At the B3LYP-D4/C-PCM with no outer waters level, the aqueous [Ge(C₂H₂O₃)(OH)₄]²⁻ ion (octahedral, singlet, ligand bound by 1 alcohol O and 1 carboxyl O; ligand, in any protonation state: glycolate) shows a bond length from Ge to the ligand's alcohol O of 1.910 Å, a bond length from Ge to the ligand's carboxyl O of 2.060 Å, a shortest bond length from Ge to hydroxide of 1.879 Å and a longest bond length from Ge to hydroxide of 1.906 Å.